When HfVAu4 (101) (P4/mmm) (12.8 Å film) is calculated with r2SCAN, the mean distance to the nearest neighbour is 2.785 Å, the distance between the film's outermost nuclei is 11.88 Å and the shortest distance between two atoms is 2.696 Å.